Q: What does r2SCAN+rVV10 give for polar orthorhombic (Pca21) ZrO2 with La on 12.5% of the cation sites and compensating vacancies on 3.12% of the O sites ((001) film at 0% biaxial strain, one quasi-random Zr28La4O62 cell) (remark: the polar phase is strongly distorted)?
A: The ρ is 6.045 g/cm³ and the effective polar optical phonon frequency is 264 1/cm.

Task: estimate the r2SCAN+rVV10 result for HfO2:Sc (Pca2₁, 18.8% cation-site substitution, 4.69% of O sites vacant for charge balance) (no applied stress, one SQS realization with cell contents Hf26Sc6O61) (remark: the polar phase is strongly distorted; a more distorted form of the stress-free polar phase is lower).
Answer: ρ 9.275 g/cm³ and effective polar optical phonon frequency 268 1/cm

Task: estimate the rev-vdW-DF2 result for solid Zr2(C6H18N4Si)2(NMe2)4 (C6H18N4Si has SMILES CN(C)[Si]([N-2])(N(C)C)N(C)C) (molecular crystal, space group C2/c, 2 formula units per primitive cell).
Answer: ρ 1.394 g/cm³, unit-cell length along the unique axis 12.743 Å and lowest zone-centre optical phonon wavenumber 22 1/cm

Task: estimate the rev-vdW-DF2 result for solid Ti(C5H12N3)2(C5H5)Cl (C5H12N3 has SMILES CN(C)C(=[N-])N(C)C) (molecular solid, P21/c, 4 f.u. per primitive cell).
Answer: ρ 1.372 g/cm³ and unit-cell length along the unique axis 13.687 Å